r2SCAN+D3(BJ) gives Al4SeS5 in Cm (remark: doubtful) a directionally averaged hole effective mass (harmonic mean) of 0.571 m0. vdW-DF2 gives YBS3 in C2/m ((001)-plane biaxial strain: +1.5%) a cell volume per atom of 20.0 Å3/atom.